First-principles data

Formula, System, Theory, Remark, Result
isolated neutral Ne–Cd diatomic system, "state: lowest found, energy reference: free atoms", scalar-relativistic LDA, not checked against measurements, interaction potential at an internuclear distance of 1.1 Å 53.95 eV; interaction potential at an internuclear distance of 1.2 Å 34.24 eV; interaction potential at an internuclear distance of 1.3 Å 21.75 eV; interaction potential at an internuclear distance of 1.4 Å 13.90 eV; interaction potential at an internuclear distance of 1.5 Å 8.960 eV; interaction potential at an internuclear distance of 1.6 Å 5.841 eV
(0001)-oriented LaF₃ surface, "reaction La(CO)2* + 3 F* → La vacancy + LaF3(CO)2(g) at a top La atom (originally bonded to 9 F), 1.33 nm² surface cell", r2SCAN+rVV10, not checked against measurements; a state may be metastable, energy change on desorption of the etch product 3.67 eV
reaction Ru(EtCp)2* + H* → Ru(EtCp)* + EtCpH* on Al-terminated RuAl(100), EtCpH: 1-ethylcyclopentadiene, rev-vdW-DF2, "this method missed its lab check; only an estimate, as no saddle converged", activation barrier from reactants adsorbed at infinite separation 2.28 eV
W(CO)6 adsorbed on bare α-Al2O3(0001), "coverage 0.73 per nm², intact", RPBE-D3//r2SCAN+rVV10, not checked against measurements, "adsorption energy, defined as E(adsorbate/surface) − E(surface) − E(free adsorbate) -0.85 eV"
"FE BaTiO₃ (tetragonal, P4mm, (001) orientation) between the Rh-terminated faces of two RhAl(001) electrodes shorted together", "16 cation planes thick, ending in TiO2 below and BaO above, CsCl-type RhAl strained to fit the film, abrupt single-domain model, polarized toward the top interface, reached by spontaneous reversal from the opposite polarity, planes counted from the interface that the polarization points away from", r2SCAN+rVV10, not checked against measurements; the electrode is strained by up to 5.7%, out-of-plane component of the cation–anion relative polar displacement for cation layer 1 0.11 Å; out-of-plane component of the cation–anion relative polar displacement for cation layer 2 0.12 Å; out-of-plane component of the cation–anion relative polar displacement for cation layer 3 0.15 Å; out-of-plane component of the cation–anion relative polar displacement for cation layer 4 0.13 Å; out-of-plane component of the cation–anion relative polar displacement for cation layer 5 0.15 Å; out-of-plane component of the cation–anion relative polar displacement for cation layer 6 0.13 Å
a free-standing (001) film of 6 cation layers cut from polar orthorhombic (Pca21) HfO2, "polar axis c, with 1 × (O²⁻ added on the positive face and O²⁻ taken off on the negative face) per 26 Å² cell, faces named by its polarization as cut", r2SCAN+rVV10, "not checked against measurements; the film left that phase as it relaxed, and what it became depends on the search", average bond length of 2-fold coordinated O at the positive polar surface 2.03 Å; average Bader charge of O_2c on the P+ surface -1.28 e; average bond length of 3-fold coordinated O at the positive polar surface 2.04 Å; average Bader charge of O_3c on the P+ surface -1.27 e; average bond length of 4-fold coordinated O at the positive polar surface 2.23 Å; average Bader charge of O_4c on the P+ surface -1.36 e
Ru(0001) slab carrying a complete H adlayer in the fcc hollows, "reaction SiMe3(NMe2) → SiMe3* + NMe2* (SiMe3(NMe2) = (dimethylamino)trimethylsilane), 1.01 nm² supercell", r2SCAN+rVV10, -, dTS(Si–N) of the bond cleaved in the reaction 2.51 Å; minimum possible magnitude of the transition state's imaginary frequency 134 cm⁻¹
"surface reaction SiH₂I₂_ads → SiHI₂_ads + H_ads on CoSi(100), Co/Si termination", -, harmonic transition-state theory on r2SCAN+rVV10//rev-vdW-DF2, the same calculation in rev-vdW-DF2 missed its lab check on barriers; it probably has a faster way to split; an earlier saddle may be higher; the slab's lower magnetic state isn't used, "log₁₀(k_−1/s⁻¹), reverse step, per site with θ = 1 for each reacting adsorbate, T = 300 °C 4.0; log10 γ at 300 °C, γ = reaction probability per gas-surface collision 0.0"